ordered RhAs0.5Sb0.5 in P2_1/c, No. 14 / r2SCAN meta-GGA / electronic DOS in a window of about ±0.4 eV centered on the Fermi energy: 0.446 states/eV per atom
Co4PtNi in Pmm2, No. 25, point defect V_Co× (next to 11 Co and 1 Ni), 36-atom cell / DFT (PBEsol) / electronic DOS in a window of about ±0.4 eV centered on the Fermi energy: 1.137 states/eV per atom / spin polarisation near the Fermi level: -56.06 % / total spin moment m_s of the cell: 44.94 Bohr magnetons / maximum local spin moment: 1.825 Bohr magnetons
Hf2NbMo3 in R-3m, No. 166, point defect V_Nb×, 24-atom cell / r2SCAN meta-GGA / electronic DOS in a window of about ±0.4 eV centered on the Fermi energy: 0.815 states/eV per atom
Cu3Au-type TiIr3 / vdW-DF2 / electronic DOS in a window of about ±0.4 eV centered on the Fermi energy: 0.751 states/eV per atom
Ti3NbAl2C2 in P3m1, No. 156, point defect Zr_Nb, 1 in 4 / r2SCAN meta-GGA / electronic DOS in a window of about ±0.4 eV centered on the Fermi energy: 0.374 states/eV per atom
Cu3Zn in C2/m, No. 12, point defect V_Cu× (site 3 of 3), 32-atom cell / HSEsol / electronic DOS in a window of about ±0.4 eV centered on the Fermi energy: 0.213 states/eV per atom
ZnSnCSe in I212121, As substituting for Se, 12.5% As / DFT (PBEsol) / electronic DOS in a window of about ±0.4 eV centered on the Fermi energy: 0.162 states/eV per atom
Ca2Zn3In in Cm, No. 8, point defect Hg_In, 1 in 4 / DFT-LDA / electronic DOS in a window of about ±0.4 eV centered on the Fermi energy: 0.513 states/eV per atom
BaIr2GaSn in P4/nmm, No. 129, point defect V_Ga×, 30-atom cell / DFT (PBEsol) / electronic DOS in a window of about ±0.4 eV centered on the Fermi energy: 0.437 states/eV per atom
YbZn2As2 in P-3m1, No. 164 / DFT (PBEsol) (remark: doubtful) / electronic DOS in a window of about ±0.4 eV centered on the Fermi energy: 2.304 states/eV per atom
Mg6ZnAl in P3m1, neutral Zn-on-Mg antisite (site 2 of 2), 72-atom cell / HSE06 hybrid DFT / electronic DOS in a window of about ±0.4 eV centered on the Fermi energy: 0.342 states/eV per atom
SrIrGe3 in I4mm, No. 107, point defect V_Ir×, 25-atom cell / r2SCAN meta-GGA / electronic DOS in a window of about ±0.4 eV centered on the Fermi energy: 0.355 states/eV per atom
Ag8PdZnAl2 in Cm, No. 8, close pair / SCAN+rVV10 / electronic DOS in a window of about ±0.4 eV centered on the Fermi energy: 0.294 states/eV per atom
Ru10CuRh5Pt4 in Pm, No. 6, close pair / HISS / electronic DOS in a window of about ±0.4 eV centered on the Fermi energy: 0.824 states/eV per atom
Ti2NbSn in Fm-3m, No. 225, point defect In_Sn, 1 in 8 / r2SCAN meta-GGA / electronic DOS in a window of about ±0.4 eV centered on the Fermi energy: 0.749 states/eV per atom
CaLa3Se4 in Pm-3m, No. 221, point defect V_Ca×, 32-atom cell / HSE06 hybrid DFT (remark: doubtful) / electronic DOS in a window of about ±0.4 eV centered on the Fermi energy: 0.354 states/eV per atom
SrCu4As2 in P42/mnm, neutral As interstitial, 28-atom cell / AM05 / electronic DOS in a window of about ±0.4 eV centered on the Fermi energy: 0.287 states/eV per atom
HfRh6Ge3P in P-6m2, No. 187, point defect H_i×, 33-atom cell / rev-vdW-DF2 / electronic DOS in a window of about ±0.4 eV centered on the Fermi energy: 0.458 states/eV per atom
MoSi2-type Cr2Al / vdW-DF-cx / electronic DOS in a window of about ±0.4 eV centered on the Fermi energy: 0.782 states/eV per atom
ZrCuGe in I4/mmm, Ga substituting for Ge, 10% Ga / SCAN+rVV10 / electronic DOS in a window of about ±0.4 eV centered on the Fermi energy: 0.366 states/eV per atom
Pd3PtSn8 in Pm-3m, No. 221 / r2SCAN meta-GGA (remark: doubtful) / electronic DOS in a window of about ±0.4 eV centered on the Fermi energy: 0.392 states/eV per atom
Au3Ag5In4 in P3m1, No. 156, point defect V_In× (site 3 of 4), 48-atom cell / vdW-DF3-opt1 / electronic DOS in a window of about ±0.4 eV centered on the Fermi energy: 0.305 states/eV per atom
NbMo11Al4 in I-42m, No. 121 / DFT (PBEsol) / electronic DOS in a window of about ±0.4 eV centered on the Fermi energy: 0.412 states/eV per atom
CaPt4Ga6 in P-6m2, No. 187, point defect Ag_Pt (10-fold site), 1 in 12 / HSE06 hybrid DFT / electronic DOS in a window of about ±0.4 eV centered on the Fermi energy: 0.297 states/eV per atom